Computed values

- HfO$_6$Pd$_2$ (space group P$\bar{3}$1m): DFT (PBEsol) (remark: without LO-TO splitting) highest zone-center phonon frequency 731 cm-1
- CaO$_6$Pb$_2$Ti (space group F$\bar{4}$3m): HSE06 hybrid DFT density 7.538 g/cm³, mean distance to the nearest neighbour 2.136 Å, lattice constant a 8.078 Å, mean distance from the Ca site to its 12 nearest neighbours 2.857 Å
- CoCl2 (space group Fm-3m): r²SCAN+rVV10 (remark: not the ground state) net magnetic moment 1.00 μB/atom
- Cu2Pd2In3Sn (space group Pmm2): r2SCAN meta-GGA formation energy -0.21 eV/atom
- Mg3Pd4Hg2 (space group P-3m1): DFT (PBEsol) lowest optical phonon at the zone centre (negative if imaginary) 41.98 cm⁻¹
- Cl$_3$Mn (space group R$\bar{3}$): rev-vdW-DF2 net magnetic moment 1.00 μB/atom
- Fe$_4$Ir (space group I4/m): PET-OMat-S (machine-learned potential) bulk modulus 142 GPa
- SbScY (space group I4/mmm): PET-OMat-S (machine-learned potential) elastic constant C44 37.90 GPa, Poisson's ratio (Hill average) 0.252, longitudinal speed of sound in a polycrystal 4.704 km/s, transverse speed of sound in a polycrystal 2.708 km/s, elastic Debye temperature 302.9 K